DFT results

1. WC-type RuB: LDA electronic density of states near the Fermi level (within about 0.2 eV) 0.267 states/eV per atom, Fermi velocity averaged over the Fermi surface 6.784 10⁵ m/s
2. InSnBi (#216): HSE electronic density of states near the Fermi level (within about 0.2 eV) 0.317 states/eV per atom, Fermi velocity averaged over the Fermi surface 7.312 10⁵ m/s
3. GaAl3N3As (#156), lattice fixed to that of GaAl3N3Sb: r2SCAN+rVV10 electronic density of states near the Fermi level (within about 0.2 eV) 0.136 states/eV per atom
4. Mg6AlSn (Amm2): TM electronic density of states near the Fermi level (within about 0.2 eV) 0.355 states/eV per atom
5. Ag2CuGeS4 (#82): GGA-PBEsol electronic density of states near the Fermi level (within about 0.2 eV) 0.672 states/eV per atom
6. PdTe2 (#164), uniaxial strain ε = -2% along [11-20]: rSCAN electronic density of states near the Fermi level (within about 0.2 eV) 0.461 states/eV per atom, Fermi velocity averaged over the Fermi surface 6.594 10⁵ m/s
7. Lu3Al (#221): WC electronic density of states near the Fermi level (within about 0.2 eV) 0.887 states/eV per atom, Fermi velocity averaged over the Fermi surface 3.857 10⁵ m/s
8. Nb3Si5As (#5): LDA electronic density of states near the Fermi level (within about 0.2 eV) 0.318 states/eV per atom
9. NbCd3 (Pm-3m), on the lattice of NbIr3: WC electronic density of states near the Fermi level (within about 0.2 eV) 0.305 states/eV per atom, Fermi velocity averaged over the Fermi surface 5.959 10⁵ m/s
10. LiNaHgF6 (P312): GGA-PBEsol electronic density of states near the Fermi level (within about 0.2 eV) 0.932 states/eV per atom
11. HfZrCdAg (P4mm): r2SCAN+SOC electronic density of states near the Fermi level (within about 0.2 eV) 0.370 states/eV per atom, Fermi velocity averaged over the Fermi surface 5.174 10⁵ m/s
12. CaZnGe (#194): r²SCAN electronic density of states near the Fermi level (within about 0.2 eV) 0.193 states/eV per atom
13. CaNi2Cd (#166), lattice fixed to that of BaNi2Cd: r2SCAN+rVV10 electronic density of states near the Fermi level (within about 0.2 eV) 0.667 states/eV per atom, Fermi velocity averaged over the Fermi surface 4.320 10⁵ m/s
14. Y3Si2 (#166): r2SCAN+rVV10 electronic density of states near the Fermi level (within about 0.2 eV) 1.036 states/eV per atom
15. Mo2Co3Ag (#187), lattice fixed to that of Mo2Co3Ni: HSE12 electronic density of states near the Fermi level (within about 0.2 eV) 0.451 states/eV per atom, near-E_F spin polarization -8.52 %, highest spin magnetic moment among all atomic sites 2.273 μB
16. AgMgBi (#12): MS-PBEl electronic density of states near the Fermi level (within about 0.2 eV) 0.170 states/eV per atom
17. ordered Sn0.5Ge1.5C (#156), biaxially strained by +0.8% in the (0001) plane: PBEsol+D3 electronic density of states near the Fermi level (within about 0.2 eV) 0.111 states/eV per atom
18. Cu2IrHg (#123): HSE03 electronic density of states near the Fermi level (within about 0.2 eV) 0.461 states/eV per atom, Fermi velocity averaged over the Fermi surface 4.930 10⁵ m/s
19. CaLaCd2 (Fm-3m), on the lattice of CaLaRh2: GGA-PBEsol electronic density of states near the Fermi level (within about 0.2 eV) 0.565 states/eV per atom, Fermi velocity averaged over the Fermi surface 5.528 10⁵ m/s, isotropically averaged Drude plasma energy 4.857 eV, direction-averaged resistivity scaling figure of merit (ρ_0λ) 12.38 10⁻¹⁶ Ω m²
20. CdWN2 (#186), lattice fixed to that of ZnWN2: r²SCAN electronic density of states near the Fermi level (within about 0.2 eV) 0.046 states/eV per atom
21. Cu3Ni3Sn2 (Fmmm): OFR2 electronic density of states near the Fermi level (within about 0.2 eV) 0.568 states/eV per atom
22. orthorhombic PtSi (#62), biaxially strained by -1.5% in the (100) plane: LDA electronic density of states near the Fermi level (within about 0.2 eV) 0.237 states/eV per atom, strain energy per atom 6.401 meV atom⁻¹, ⟨σ_∥⟩ (tension positive) -4.650 GPa
23. B2 VRu, uniaxial strain ε = +4.5% along [111]: LAK electronic density of states near the Fermi level (within about 0.2 eV) 1.596 states/eV per atom, Fermi velocity averaged over the Fermi surface 3.028 10⁵ m/s, strain energy per atom 19.91 meV atom⁻¹, uniaxial stress (tension positive) 10.02 GPa
24. Ag2PbTe3 (#44): LDA electronic density of states near the Fermi level (within about 0.2 eV) 0.310 states/eV per atom, Hill shear modulus 11.31 GPa, polycrystalline Young's modulus (Hill) 31.44 GPa, Poisson's ratio (Voigt–Reuss–Hill average) 0.390, aggregate compressional wave velocity V_P 3.027 km s⁻¹, speed of sound (shear waves, polycrystal) 1.286 km s⁻¹
25. PtAu2Zn (#123): WC electronic density of states near the Fermi level (within about 0.2 eV) 0.170 states/eV per atom, Fermi velocity averaged over the Fermi surface 8.042 10⁵ m/s
26. La3AlS (#221), lattice fixed to that of La3ScS: WC electronic density of states near the Fermi level (within about 0.2 eV) 0.687 states/eV per atom
27. CoNi2RhAl4 (#47): vdW-DF-C09 electronic density of states near the Fermi level (within about 0.2 eV) 0.518 states/eV per atom
28. Hf3VN4 (P-6m2), on the lattice of Hf3NbN4: HSE12s electronic density of states near the Fermi level (within about 0.2 eV) 0.404 states/eV per atom
29. TaNbVN3 (Amm2): GGA-PBEsol electronic density of states near the Fermi level (within about 0.2 eV) 0.146 states/eV per atom, Hill shear modulus 240.9 GPa, polycrystalline Young's modulus (Hill) 585.8 GPa, Poisson's ratio (Voigt–Reuss–Hill average) 0.216, aggregate compressional wave velocity V_P 8.066 km s⁻¹, speed of sound (shear waves, polycrystal) 4.857 km s⁻¹
30. CaZnSn (#186), under 1 GPa: LDA electronic density of states near the Fermi level (within about 0.2 eV) 0.113 states/eV per atom
31. TiNbCu2Si4 (P4mm): WC electronic density of states near the Fermi level (within about 0.2 eV) 0.229 states/eV per atom
32. V3Al (#123): r2SCAN+SOC electronic density of states near the Fermi level (within about 0.2 eV) 0.696 states/eV per atom, Fermi velocity averaged over the Fermi surface 3.005 10⁵ m/s